rock-salt InN (Fm-3m); PET-MAD-S 1.6 (machine-learned potential); energy of formation: 0.04 eV/atom; vs measured: InN (P63mc): formation enthalpy = -0.104 eV/atom (298 K)
KScPb₂O₆ (Amm2); PW91 (remark: doubtful); density of states within about 0.2 eV of the Fermi level: 0.140 states/eV per atom